Simulation summary

| Compound | Symmetry | Theory | Remark | Result |
|---|---|---|---|---|
| F6In2V | C2/m, monoclinic | PET-OMat-S (machine-learned potential) | - | volume 18.9 Å³/atom |
| ZrSe2 (zirconium(IV) selenide) | R-3m, rhombohedral | SevenNet-l3i5 (machine-learned potential) | doubtful: it includes the strain energy of another functional's geometry | E_f -1.32 eV/atom |